Simulation summary

Q: What does RPBE//r2SCAN+rVV10 give for the removal of one surface atom as SiBr2(g) on initially bare Si(111), with adatoms and rest atoms (2×2), after adsorbing 5.2 Br per nm² (1.53 nm² cell) (remark: not checked against measurements; a rebuilt layer, which a real surface needn't reach; an upper bound)?
A: The energy of removal at the most favourable site found, using surface ligands where any are needed is 2.19 eV.

Q: What does one-shot HSE06 on r2SCAN+rVV10 orbitals and geometries give for the 6-cation-layer free-standing (101̄0) slab of hexagonal wurtzite AlN (P63mc) (1 In (on Al) per 92 Å² 3×2 cell, clean faces, dopants in the first cation layer) (remark: the same calculation in r2SCAN+rVV10 missed its lab check)?
A: The In segregation energy relative to the film centre, negative when favourable is -0.693 eV per In.

Q: What does PBEsol on HSE06 geometries give for interstitial Au in α-Al2O3 (space group R-3c) (charge 0, spin 1/2, about C1 symmetry, nucleus: Al with 5 O at 1.77 to 1.99 Å, 2.41 Å from the atom with the most spin) (remark: this charge is never the stable one; the isotropic part lacks core polarization)?
A: The isotropic ²⁷Al HFCC is 65.5 MHz and the axial part b of the aluminum-27 hyperfine interaction (A∥ = A_iso + 2b) is 3.88 MHz.

Q: What does B3LYP-D4/C-PCM give for intermediate 3 for the HF₂⁻-mediated scission of the Si–N bond in SiF₃–NHSiH₃ (model cluster for SiNₓ) in water (4 further explicit waters, etchant at 1 mol/L, associative path; at this point: adduct)?
A: The Si–N(leaving group) distance is 1.966 Å, the new Si–O bond length is 1.818 Å and the bond angle between the newly attached and departing groups is 89 °.

Task: estimate the r2SCAN result for an O atom (neighbours Ga at 1.82 Å (which has 4 O), In at 2.10 Å (6 O), In at 2.17 Å (3 O); 2.78 Å from the defect) at an O vacancy with one H 3.0 Å away (charge 0; as H on metal; the missing O was bonded to 2 Ga and 1 Zn; the metals nearest to the vacant site are Zn at 2.1 Å, In at 2.1 Å, In at 2.5 Å, Ga at 3.2 Å and Ga at 3.6 Å) in amorphous In-Ga-Zn oxide (In:Ga:Zn = 2:3:1) (remark: a learned potential made the glass; this form is never the stable one in HSE06).
Answer: s-like net spin within the atom's PAW radius 0.007 electrons and np↑ − np↓ within the atomic PAW sphere 0.050 electrons

Q: What does r2SCAN give for InSb (space group F-43m) doped with 9.0×10²⁰ cm⁻³ Si occupying 6.25% of the In sublattice (periodically repeated neutral impurity, at the pure host's r2SCAN+rVV10 lattice constants, SOC not included) (remark: not checked against measurements; the doped cell's gap is inverted)?
A: The root-mean-square matrix element for electron scattering by dopants, multiplied by the cell volume, at wavevector transfer 0.96 Å⁻¹ and 0.72 eV from the band edge is 81 eV Å³.

Task: estimate the HISS result for a vacancy on the beryllium sublattice in wurtzite BeO (spin state with total moment 2 μB for defect charge 0 and 1 μB for defect charge -1) (remark: the carrier changes its orbital on the way; from an extrapolated curve; such barriers missed their lab check, and real ones can be far lower).
Answer: ΔEb for hole capture, q = -1 (classical, from potential energy curves along the configuration coordinate) 0.27 eV

Q: What does LAK ΔSCF on r2SCAN geometries give for a random atom in a-GaZnO (Ga:Zn = 1:5) (in the absence of defects) (remark: not checked against measurements; a learned potential made the glass)?
A: The Ga 2p core-level shift (CLS) averaged over 14 sites and referenced to the mean Ga binding energy in the defect-free film is 0.05 eV, the Ga 2p core-level binding energy shift relative to the Ga average in the defect-free film (minimum over 14 sites) is -0.30 eV, the Ga 2p BE shift vs. the defect-free film's Ga mean (highest of 14 sites) is 0.21 eV, the 1σ spread of the Ga 2p core-level binding-energy shift over 14 sites is 0.16 eV, the O 1s core-level shift (CLS) averaged over 56 sites and referenced to the mean O binding energy in the defect-free film is 0.11 eV and the O 1s core-level binding energy shift relative to the O average in the defect-free film (minimum over 56 sites) is -0.53 eV.

Q: What does r2SCAN give for GaSb (F-43m) at 6.25% C occupancy of the Ga site (1.1×10²¹ C atoms per cm³) (periodically repeated neutral impurity, at the pure host's r2SCAN+rVV10 lattice constants, SOC not included) (remark: not checked against measurements; its carriers are neither clearly free nor bound; the conduction band edge is ill-defined)?
A: The shift with doping of the lowest-lying state of the split conduction band minimum (CBM) is -0.875 eV, the spectral weight carried by the lowest level arising from the conduction-band-edge splitting is 56 %, the shift of the second-lowest split CBM level upon doping is 0.582 eV, the spectral weight of the second-lowest CBM-derived level is 27 %, the shift ΔE of the third-lowest CBM-derived level upon doping is 1.003 eV and the share of spectral weight in the third-lowest sublevel of the split CBM is 13 %.

Task: estimate the r2SCAN+rVV10 result for HfO₂ in the tetragonal P42/nmc phase with 3.12% scandium and 3.12% vanadium substitution on the cation sublattice (zero stress, one Hf₃₀ScVO₆₄ special quasirandom structure (SQS)).
Answer: ECN of O 3.2 and mean bond distance of O to its bonded neighbours 2.106 Å

Task: estimate the optB88-vdW//rev-vdW-DF2 result for the elementary step RhH(CO)₄* → Rh(CO)₄* + H* on CO-covered Rh(111) with 7.9 preadsorbed CO per nm² (1.01 nm² of surface per periodic cell) (remark: the same calculation in rev-vdW-DF2 missed its lab check on clean surfaces' barriers; only an estimate, as no saddle converged).
Answer: transition-state energy relative to the gas-phase reactant -2.54 eV

Task: estimate the optB88-vdW//rev-vdW-DF2 result for CH₃OH* → CH₃O* + H* on acac-precovered Ru(0001) (2.5 acac/nm²) (1.59 nm² cell, acac: acetylacetonate) (remark: the same calculation in rev-vdW-DF2 missed its lab check on clean surfaces' barriers; the clean surface's cell may differ in width).
Answer: TS energy shift, covered minus clean surface, gas-referenced -0.11 eV

Q: What does ωB97X-D3(BJ) give for the transition state for the gas-phase protolysis reaction SiHClI₂ + HI → SiHI₃ + HCl (S = 0 pathway)?
A: The d(H–Cl) of the forming bond is 1.38 Å and the H–Cl Mayer bond order (forming bond) is 0.71.

Task: estimate the r2SCAN result for the recoil ejection of Mo from the surface of N-modified Mo(100) (1.3 N nm⁻² added to the bare surface) (surface-normal outward recoil, Mo with 9 Mo-Mo / 1 Mo-N bonds to the surface, 0.60 Å below the topmost atom, lateral cell 0.79 nm², 0 K).
Answer: mean length of its Mo–Mo bonds with the surface prior to the kick 2.88 Å, molybdenum–nitrogen bond length to the surface before the kick 2.15 Å, q(Mo) of the kicked atom (Bader partitioning, before recoil) 0.21 e, mean Bader charge ⟨q_Mo⟩ of its bonding partners before the recoil 0.07 e and mean Bader charge ⟨q_N⟩ of its bonding partners before the recoil -1.29 e

Q: What does HSE06 on r2SCAN geometries give for an In atom (bonded to 6 O; 2.73 Å from the defect) at interstitial H (charge -1; as a hydroxyl; nearest metals In at 2.4 Å, In at 2.7 Å, In at 2.7 Å, In at 3.3 Å and In at 3.4 Å) in a-InZnO (In:Zn = 2:1) (remark: such values missed their lab check, which had only other elements; a learned potential made the glass; it may ionize in a larger cell; metals trap two of the electrons, and in HSE06 such forms are almost never as stable as charge +1; the sign means little, as η is near 1)?
A: The C_Q (e²qQ/h) of ¹¹⁵In is -184 MHz.

Q: What does HSE06 ΔSCF on r2SCAN+rVV10 geometries give for a Mo atom (in a molecule with no bond to the surface; bonded to 4 N) of intact adsorbed Mo(NMe2)4 on α-cristobalite SiO2(101) with 4.9 single silanols per nm² (coverage 0.61 per nm²) (remark: not checked against measurements; less sure for a transition metal in a compound)?
A: The core-level Mo 3d5/2 binding-energy shift (relative to Mo bonded to 4 N in gaseous Mo(NMe2)4) is 0.22 eV.

Q: What does r2SCAN give for phosphorus substituted on a Ti site at the CSL interface between C54-type TiSi₂(001) and N-terminated TiN(111) (one solute per 1.38 nm² of interface, 7:19 surface-cell match, rotation angle 4.2°, TiN under -3.1% and -3.6% in-plane strain, a shortest, c longest) (remark: this method missed its lab check; an idealized interface, with no sites tried inside the TiN; the fracture surfaces are metastable; the conductor would break within itself first)?
A: The ΔW_sep per solute atom (Rice-Wang), solute on the TiSi₂ fracture surface, negative for embrittlement is -4.38 eV and the change in interfacial work of separation ΔW_sep per area, solute on the TiSi₂ side after fracture is -0.51 J/m2.

Q: What does rev-vdW-DF2 give for the reaction H₂* → 2 H* on Cl-precovered (5.6 nm⁻²), Al-terminated RuAl(100) (1.07 nm² of surface per periodic cell) (remark: not checked against measurements; the search may have missed a lower arrangement of the layer)?
A: The ΔE_rxn (species adsorbed separately) is -0.49 eV.

Task: estimate the r2SCAN+rVV10 on rev-vdW-DF2 geometries result for an ordered monolayer of the sulfonic acid C6H6O3S (R-SO3H → RSO3* + H*, R = phenyl, H* on a surface anion) on bare GaN(101̄0) surface (packing density 4.06 molecules/nm², 2 per supercell) (remark: not checked against measurements).
Answer: reaction energy per molecule relative to the uncoated surface and gas-phase molecules (negative = favorable) -3.99 eV

Q: What does r2SCAN+rVV10 + harmonic transition-state theory on rescaled r2SCAN geometries and vibrations give for Iᵢ diffusion in NiAl (space group Pm3̄m) (I on the Al sublattice in equilibrium, displaced Al ejected, ambient 1 bar HI plus 1 bar H₂, dilute-limit, compound formation neglected) (remark: not checked against measurements; the lowest interstitial has a host atom off its site, which may take a high barrier to reach; the small cell strains the interstitial, raising its energy; the small cell strains the saddle, raising its energy; one saddle of the network is mostly a move of host atoms, with an assumed prefactor; reaching this path from the most stable site may cost more)?
A: The log10 permeability in atoms/(m·s) at 100 °C is -126.1, the log10 permeability in atoms/(m·s) at 400 °C is -62.3 and the log10 permeability in atoms/(m·s) at 800 °C is -32.6.

Q: What does B3LYP-D4/C-PCM give for the second transition state in the aqueous cleavage of the Si-O bond of Si(OSiH3)(OH)2-OSiH3 (a cluster model of SiO2) by OH⁻ (no further explicit waters, etchant at 1 mol/L, associative path; at this point: Si-O breaks)?
A: The Si–O(leaving group) distance is 2.323 Å and the magnitude of the imaginary wavenumber is 184 1/cm.

Task: estimate the r2SCAN+rVV10 result for a 2-atom Ta cluster on TiN(111), with a full layer of F in the places of the next N (lowest form found, including any reaction with the surface) (remark: this method missed its lab check; it reacts with the surface, and a lower structure may well be missing; an idealized termination).
Answer: per-atom dissociation energy of the supported cluster into isolated adatoms 1.16 eV, E_form per atom (vs. bulk metal) 3.07 eV and energy released per atom on forming the adsorbed cluster from free gas-phase atoms (positive if exothermic) 5.23 eV

Q: What does r2SCAN+rVV10 give for the reaction Si-O + CH3OH → Si-OCH3 + H-O of one molecule with one Si-O bond in OH-containing amorphous SiO₂ (OH/Si molar ratio 1/6, cell composition Si₃₆O₇₅H₆) (one typical bond, r = 1.62 Å, θ(Si–O–Si) = 128°, nearest neighbors of attacked Si: 4 O, of leaving O: 2 Si) (remark: this method missed its lab check on reaction energies; the glass is a bond-switching model)?
A: The ΔrE relative to the infinitely separated molecule and glass, negative if exoergic is 0.56 eV.

Task: estimate the BEEF-vdW on rev-vdW-DF2 geometries result for an ordered monolayer of the phosphonic acid C6H6F9O3P (R-PO(OH)2 → RPO3H* + H*, R = 1H,1H,2H,2H-perfluorohexyl, H* on a surface anion) on bare monoclinic ZrO2(-111) (remark: not checked against measurements; a small difference, which magnifies errors; at one density or more, protons moved, so the layer isn't quite the equation's product).
Answer: ΔE per added molecule (2.25 → 3.38 molecules/nm², ΔE < 0 favorable) -2.3 eV

Task: estimate the optB88-vdW//rev-vdW-DF2 result for Al(C2H5)3 adsorbed on Al-terminated γ-TiAl(110) precovered with 17.5 Al per nm² (1.37 nm² cell) (remark: the same calculation in rev-vdW-DF2 missed its lab check on clean surfaces; an adsorbed state may be short-lived; it may split as it lands).
Answer: E_ads − E_ads(clean surface), positive if weaker -0.03 eV

Task: estimate the B2GP-PLYP-D3(BJ)//ωB97X-D3(BJ) result for the gas-phase dissociative electron attachment e⁻ + V(OH)(OEt)3 → V(OH)(OEt)2⁻ + OEt (remark: not checked against measurements; a structure keeps a stray imaginary mode).
Answer: 0 K thermochemical limit for the reaction 2.97 eV

Task: estimate the r2SCAN on r2SCAN+rVV10 geometries result for a surface Pt atom (bonded to 9 Pt, and to Mo of the adsorbate; 0.2 Å above the adsorbate-free surface's top heavy atom) beside the adsorbed product of the step MoF6 → MoF5* + F* on clean Pt(111) surface (0.94 nm⁻² coverage) (remark: the program warned about the relaxation's electronic state; the product may have lower forms).
Answer: Q_Bader of Pt (ground state) -0.22 e and Bader charge on core-ionised Pt, counting the hole's positive charge -0.16 e

Q: What does rev-vdW-DF2 give for the band of the In-O stretch of OH bonded to Hf and In (one mode per cell) at the reacting site after the step O-HfCl3* + H2O → O-HfCl2(OH)* + HCl (earlier: HfCl4 binds at O-H and loses Cl as HCl) on a-InGaZnO₄ surface at a coverage of 6.9 OH/nm² (cell covering 1.2 square nanometres) (remark: one small patch, and a learned potential made the glass; other bonds also changed, which the equation doesn't show; the product may have lower forms)?
A: The ⟨d⟩ of the stretching bonds is 2.124 Å.

Task: estimate the HSE06 result for the sulfur-sulfur pair (S(N)–S(N)) in cubic BN (most stable configuration of each charge state) (remark: not checked against measurements).
Answer: formation energy relative to the unstrained crystal at -1.5% hydrostatic volume strain, defect charge 0 813 meV, formation energy relative to the unstrained crystal at +1.5% hydrostatic volume strain, defect charge 0 -799 meV, change in defect formation energy at -2% biaxial strain in the (001) plane, most favorable orientation, charge state 0 1626 meV, change in defect formation energy at +2% biaxial strain in the (001) plane, most favorable orientation, charge state 0 -1741 meV, formation enthalpy change of the defect in charge state 0 with uniaxial loading along [110] to -1% strain, preferred orientation 363 meV and formation enthalpy change of the defect in charge state 0 with uniaxial loading along [110] to +1% strain, preferred orientation -464 meV

Task: estimate the r2SCAN result for the carbon-germanium pair (Cᵢ–Ge(C)) in cubic diamond (C) (+1 charge state, slightly distorted from Cs to C1 symmetry).
Answer: minimum C-C bond distance at the defect site 1.296 Å and net spin magnetic moment 1 μ_B

Task: estimate the HSE06-D3(BJ)//r2SCAN+rVV10 result for the reaction SiH2I2(g) → SiH2I* + I* (dissociative adsorption; SiH2I goes to the Ge rest atom and I to the Ge adatom) at an adatom and the nearest rest atom (bare Ge and bare Ge) on unpassivated Ge(111)-2×2 surface with germanium adatoms (cell cross-section 1.66 nm² parallel to the surface) (remark: r2SCAN+rVV10 missed its lab check on barriers).
Answer: activation energy from the adsorbed state 0.18 eV, relative energy of the transition state (zero = separated reactants) -0.64 eV, barrier for the reverse reaction 1.32 eV and overall energy barrier (largest rise from any state to a later one) 0.18 eV

Q: What does HSE06 on r2SCAN geometries give for an extra Ir atom in amorphous SiOₓ with x = 1.5 (charge +1, Fermi level at mid-gap, mean over cells' lowest sites) (remark: not checked against measurements; the glass is a bond-switching model; the glass settled further in some cells)?
A: The solution energy with a gas-phase Ir atom as reference is -4.85 eV.